Calculated properties

| Compound | Space group | System | Functional | Energy of formation [eV per atom] | measured |
|---|---|---|---|---|---|
| ThPt | Pnma, No. 62 | - | r²SCAN | -1.3 | - |
| KAu4Ga | Cmcm, No. 63 | - | r²SCAN | -0.2 | - |
| Li2WS4 | I-4, No. 82 | - | LDA | -0.8 | - |
| U2N2Te | I4/mmm | - | GGA-PBE | -1.3 | - |
| cubic perovskite SrCoO3 | Pm-3m | - | GGA-PBE | -1.7 | - |
| Sr2FeSbO6 | C2/m, No. 12 | - | r²SCAN+U | -2.5 | - |
| KBe4As3 | R-3m, No. 166 | non-spin-polarized | r²SCAN | -0.3 | - |
| LiScBr4 | Pmc2_1, No. 26 | - | r²SCAN+rVV10 | -1.9 | - |
| MnNi3 | P6_3/mmc, No. 194 | - | r²SCAN | -0.2 | - |
| BaIr2P2 | I4/mmm, No. 139 | - | GGA-PBE | -0.9 | - |
| LiAl3P2S2 | P-4m2, No. 115 | - | r²SCAN | -1.1 | - |
| Ba2CrS4 | Cmcm, No. 63 | - | r²SCAN | -1.6 | - |
| Ta3Co | Fm-3m | - | GGA-PBE | 0.0 | - |
| SrNi4O8 | R-3m, No. 166 | - | r²SCAN+U | -1.3 | - |
| K5V10O4F17 | P1 | - | r²SCAN+U | -2.8 | - |
| BiCoO(AsO4) | P-1, No. 2 | - | r²SCAN+U | -1.5 | - |
| Cs2HgNi2S4 | Fmmm | - | r²SCAN | -0.7 | - |
| ZnMoN2 | P-6m2, No. 187 | - | r²SCAN | -0.4 | - |
| dibarium ferrite | I4/mmm, No. 139 | - | r²SCAN+U | -2.3 | - |
| LiMnF4 | P1, No. 1 | - | r²SCAN+U | -2.8 | - |
| Ga2TeSe2 | I41md | - | GGA-PBE | -0.5 | - |
| MnNH | P4/nmm, No. 129 | - | r²SCAN+rVV10 | -0.4 | - |
| MnFeO3(OH) | Pmn2_1, No. 31 | - | r²SCAN+U | -1.6 | - |
| Fe2Si3 | P-4c2, No. 116 | - | r²SCAN | -0.2 | - |
| LuBi(BO3)2 | Pc, No. 7 | - | GGA-PBEsol | -2.5 | - |
| rhenium hexafluoride | C2/c, No. 15 | - | r²SCAN+rVV10 | -2.4 | - |
| N4S4O3 | Fmm2, No. 42 | - | r²SCAN+D4 | 0.2 | - |
| CaBe2N2 | P-3m1, No. 164 | - | GGA-PBE | -1.0 | - |
| CaYON | P21/c | - | GGA-PBE | -2.3 | - |
| Cs2Zn2BeSe4 | C222 | - | r²SCAN+rVV10 | -1.1 | - |
| metaboric acid | P1, No. 1 | - | r²SCAN+rVV10 | -2.0 | HBO2 (phase not stated): formation enthalpy -794.25 kJ/mol (298.15 K) |
| Ra2SeBr2 | Pnma, No. 62 | - | r²SCAN+rVV10 | -2.3 | - |